Simulation summary

We ran r²SCAN+rVV10 on Bi3 In1 La1 Mg1 (P2_1/m, no. 11) and found that its absorption cross section per unit volume of a small sphere in water from 400 to 700 nm is 10 μm²/μm³ and its absorption cross section per unit volume of a small sphere in water from 700 to 1350 nm is 4.1 μm²/μm³.
When Gd1 O6 Pa2 (Immm, no. 71) is calculated with r²SCAN, the absorption cross section per unit volume of a small sphere in water from 400 to 700 nm is 0.77 μm²/μm³ and the absorption cross section per unit volume of a small sphere in water from 700 to 1350 nm is 6.4 μm²/μm³.